{"formula": "CsPN₂", "sg": "C2/c, #15", "xc": "r²SCAN", "electron effective mass for density of states calculations [m₀]": 0.48, "effective conduction band density of states (300 K) [cm^-3]": 8.4e+18, "energy offset of the second conduction band from the first [eV]": 0.41, "effective mass of a hole (m*h) [m₀]": 2.2, "DOS effective mass m*_DOS (holes) [m₀]": 6.0, "NV (300 K) [cm^-3]": 3.7e+20}
{"formula": "KPrGeSe₄", "sg": "P2₁, #4", "xc": "r2SCAN+rVV10", "electron effective mass for density of states calculations [m₀]": 2.9, "effective conduction band density of states (300 K) [cm^-3]": 1.2e+20, "energy offset of the second conduction band from the first [eV]": 0.25, "effective mass of a hole (m*h) [m₀]": 0.72, "DOS effective mass m*_DOS (holes) [m₀]": 1.7, "NV (300 K) [cm^-3]": 5.5e+19}
{"formula": "C₃H₁₀CdCl₂O₂S", "sg": "Pna2₁, #33", "xc": "r2SCAN+rVV10", "electron effective mass for density of states calculations [m₀]": 1.2, "effective conduction band density of states (300 K) [cm^-3]": 3.5e+19, "energy offset of the second conduction band from the first [eV]": 0.00, "effective mass of a hole (m*h) [m₀]": 9.5, "DOS effective mass m*_DOS (holes) [m₀]": 10, "NV (300 K) [cm^-3]": 7.9e+20}
{"formula": "rubidium potassium neptunium oxide (RbK₂NpO₅)", "sg": "Immm, #71", "xc": "r²SCAN", "electron effective mass for density of states calculations [m₀]": 37, "effective conduction band density of states (300 K) [cm^-3]": 5.7e+21, "energy offset of the second conduction band from the first [eV]": 0.64, "effective mass of a hole (m*h) [m₀]": 4.7, "DOS effective mass m*_DOS (holes) [m₀]": 7.0, "NV (300 K) [cm^-3]": 4.6e+20}
{"formula": "AgSb(SO₄)₂", "sg": "R3̄, #148", "xc": "r²SCAN", "electron effective mass for density of states calculations [m₀]": 0.67, "effective conduction band density of states (300 K) [cm^-3]": 1.4e+19, "energy offset of the second conduction band from the first [eV]": 0.78, "effective mass of a hole (m*h) [m₀]": 4.2, "DOS effective mass m*_DOS (holes) [m₀]": 13, "NV (300 K) [cm^-3]": 1.2e+21}
{"formula": "rubidium molybdenum bromide (RbMoBr₆)", "sg": "C2/c, #15", "xc": "r2SCAN+U+rVV10", "electron effective mass for density of states calculations [m₀]": 0.48, "effective conduction band density of states (300 K) [cm^-3]": 8.4e+18, "spacing of the two lowest conduction bands in the spin channel of the CBM [eV]": 0.00, "energy separation to the opposite-spin conduction band minimum [eV]": 1.57, "effective mass of a hole (m*h) [m₀]": 1.2, "DOS effective mass m*_DOS (holes) [m₀]": 3.0}
{"formula": "La₂Si₄CN₆", "sg": "Pnma, #62", "xc": "r²SCAN", "electron effective mass for density of states calculations [m₀]": 1.8, "effective conduction band density of states (300 K) [cm^-3]": 6.2e+19, "energy offset of the second conduction band from the first [eV]": 0.00, "effective mass of a hole (m*h) [m₀]": 1.9, "DOS effective mass m*_DOS (holes) [m₀]": 2.0, "NV (300 K) [cm^-3]": 7.1e+19}
{"formula": "potassium dioxide", "sg": "C2/c, #15", "xc": "r²SCAN", "electron effective mass for density of states calculations [m₀]": 28, "effective conduction band density of states (300 K) [cm^-3]": 3.8e+21, "spacing of the two lowest conduction bands in the spin channel of the CBM [eV]": 0.00, "effective mass of a hole (m*h) [m₀]": 34, "DOS effective mass m*_DOS (holes) [m₀]": 28, "NV (300 K) [cm^-3]": 3.8e+21}
{"formula": "LuZrF7", "sg": "P21", "xc": "r²SCAN", "electron effective mass for density of states calculations [m₀]": 5.3, "effective conduction band density of states (300 K) [cm^-3]": 3e+20, "energy offset of the second conduction band from the first [eV]": 0.00, "effective mass of a hole (m*h) [m₀]": 34, "DOS effective mass m*_DOS (holes) [m₀]": 28, "NV (300 K) [cm^-3]": 3.7e+21}
{"formula": "Pm6ReO12", "sg": "R-3", "xc": "r²SCAN", "electron effective mass for density of states calculations [m₀]": 6.7, "effective conduction band density of states (300 K) [cm^-3]": 4.3e+20, "spacing of the two lowest conduction bands in the spin channel of the CBM [eV]": 0.00, "energy separation to the opposite-spin conduction band minimum [eV]": 0.32, "effective mass of a hole (m*h) [m₀]": 14, "DOS effective mass m*_DOS (holes) [m₀]": 11}
{"formula": "IrAsS", "sg": "Pmn2₁, #31", "xc": "r²SCAN", "electron effective mass for density of states calculations [m₀]": 1.2, "effective conduction band density of states (300 K) [cm^-3]": 3.4e+19, "energy offset of the second conduction band from the first [eV]": 0.00, "effective mass of a hole (m*h) [m₀]": 0.53, "DOS effective mass m*_DOS (holes) [m₀]": 0.80, "NV (300 K) [cm^-3]": 1.8e+19}
{"formula": "C₁₃H₈N₂OTe", "sg": "C2, #5", "xc": "r2SCAN+rVV10", "electron effective mass for density of states calculations [m₀]": 3.2, "effective conduction band density of states (300 K) [cm^-3]": 1.4e+20, "energy offset of the second conduction band from the first [eV]": 0.61, "effective mass of a hole (m*h) [m₀]": 5.5, "DOS effective mass m*_DOS (holes) [m₀]": 6.2, "NV (300 K) [cm^-3]": 3.8e+20}
{"formula": "strontium lead sulfide (Sr₂PbS₃)", "sg": "Immm, #71", "xc": "r2SCAN+rVV10", "electron effective mass for density of states calculations [m₀]": 1.2, "effective conduction band density of states (300 K) [cm^-3]": 3.1e+19, "energy offset of the second conduction band from the first [eV]": 0.30, "effective mass of a hole (m*h) [m₀]": 0.52, "DOS effective mass m*_DOS (holes) [m₀]": 2.0, "NV (300 K) [cm^-3]": 7e+19}
{"formula": "MnSnGeO₆", "sg": "P4₂nm, #102", "xc": "r2SCAN+U", "electron effective mass for density of states calculations [m₀]": 1.9, "effective conduction band density of states (300 K) [cm^-3]": 6.5e+19, "spacing of the two lowest conduction bands in the spin channel of the CBM [eV]": 0.00, "energy separation to the opposite-spin conduction band minimum [eV]": 0.97, "effective mass of a hole (m*h) [m₀]": 1.6, "DOS effective mass m*_DOS (holes) [m₀]": 0.98}
{"formula": "magnesium sulphide", "sg": "R3m, #160", "xc": "r²SCAN", "electron effective mass for density of states calculations [m₀]": 0.28, "effective conduction band density of states (300 K) [cm^-3]": 3.8e+18, "energy offset of the second conduction band from the first [eV]": 0.25, "effective mass of a hole (m*h) [m₀]": 2.0, "DOS effective mass m*_DOS (holes) [m₀]": 2.4, "NV (300 K) [cm^-3]": 9.3e+19}
{"formula": "RbInCl₂F₂", "sg": "P4/mmm, #123", "xc": "r2SCAN+rVV10", "electron effective mass for density of states calculations [m₀]": 0.43, "effective conduction band density of states (300 K) [cm^-3]": 7.1e+18, "energy offset of the second conduction band from the first [eV]": 2.94, "effective mass of a hole (m*h) [m₀]": 1.4, "DOS effective mass m*_DOS (holes) [m₀]": 1.8, "NV (300 K) [cm^-3]": 6e+19}